Computed values

Calculations on Ti5CoIn2N2 (space group I4/mmm) with SevenNet-l3i5 (machine-learned potential) (remark: not the ground state) yield a θD from elastic constants of 379.2 K.
Calculations on Sc4Au4Sn3Ge (space group P-43m) with r2SCAN yield a θD from elastic constants of 282.6 K.
With PBEsol, we obtain for Na3Li3Cl4Br2 (space group C2/m) a θD from elastic constants of 300.0 K.
With PBEsol, we obtain for Na4Br3Cl (space group Pm-3m) a θD from elastic constants of 232.7 K.